When AlPtSr in Pnma is calculated with r²SCAN, the ⟨σ_abs⟩/V over the 700–1350 nm band for a small sphere in H₂O is 6.1 μm² per μm³ and the ⟨σ_abs⟩/V over the 400–700 nm band for a small sphere in H₂O is 23.3 μm² per μm³.
We ran r²SCAN+rVV10 on Sn5Au4 in Imm2 and found that its ⟨σ_abs⟩/V over the 700–1350 nm band for a small sphere in H₂O is 2.4 μm² per μm³ and its ⟨σ_abs⟩/V over the 400–700 nm band for a small sphere in H₂O is 12.2 μm² per μm³.
We ran r²SCAN on SnGa5Sc2 in P4/mmm and found that its ⟨σ_abs⟩/V over the 700–1350 nm band for a small sphere in H₂O is 3.6 μm² per μm³ and its ⟨σ_abs⟩/V over the 400–700 nm band for a small sphere in H₂O is 11.4 μm² per μm³.
We ran r²SCAN on K3RhAs in P4/nmm and found that its ⟨σ_abs⟩/V over the 700–1350 nm band for a small sphere in H₂O is 35.4 μm² per μm³ and its ⟨σ_abs⟩/V over the 400–700 nm band for a small sphere in H₂O is 36.6 μm² per μm³.
We ran GGA-PBE on Pt2ReW in P4/mmm (wavelength: 633, thickness: 10) and found that its ⟨σ_abs⟩/V over the 700–1350 nm band for a small sphere in H₂O is 3.8 μm² per μm³ and its mean interband contribution to Im ε between 800 and 2500 nm is 60.2.
We ran r²SCAN+rVV10 on Zn7Sb2 in R-3m and found that its ⟨σ_abs⟩/V over the 700–1350 nm band for a small sphere in H₂O is 1.3 μm² per μm³ and its ⟨σ_abs⟩/V over the 400–700 nm band for a small sphere in H₂O is 7.1 μm² per μm³.
When Sn3AuSb6 in R-3m is calculated with r²SCAN, the ⟨σ_abs⟩/V over the 700–1350 nm band for a small sphere in H₂O is 1.3 μm² per μm³ and the ⟨σ_abs⟩/V over the 400–700 nm band for a small sphere in H₂O is 4.9 μm² per μm³.
When NiBaNaGe in Cmcm is calculated with r²SCAN, the ⟨σ_abs⟩/V over the 700–1350 nm band for a small sphere in H₂O is 10.3 μm² per μm³ and the ⟨σ_abs⟩/V over the 400–700 nm band for a small sphere in H₂O is 43.3 μm² per μm³.
When PdTeSe in P-3m1 is calculated with r²SCAN+rVV10, the ⟨σ_abs⟩/V over the 700–1350 nm band for a small sphere in H₂O is 3.2 μm² per μm³ and the ⟨σ_abs⟩/V over the 400–700 nm band for a small sphere in H₂O is 13.5 μm² per μm³.
When AlGaNi in F-43m is calculated with r²SCAN, the ⟨σ_abs⟩/V over the 700–1350 nm band for a small sphere in H₂O is 1.9 μm² per μm³ and the ⟨σ_abs⟩/V over the 400–700 nm band for a small sphere in H₂O is 23.1 μm² per μm³.
When ZnPdLu2 in Fm-3m is calculated with r²SCAN, the ⟨σ_abs⟩/V over the 700–1350 nm band for a small sphere in H₂O is 5.6 μm² per μm³ and the ⟨σ_abs⟩/V over the 400–700 nm band for a small sphere in H₂O is 32.9 μm² per μm³.
We ran GGA-PBEsol on Ru2Mg2Y in I4/mmm (wavelength: 633, thickness: 10) and found that its ⟨σ_abs⟩/V over the 700–1350 nm band for a small sphere in H₂O is 5.0 μm² per μm³ and its mean interband contribution to Im ε between 800 and 2500 nm is 39.8.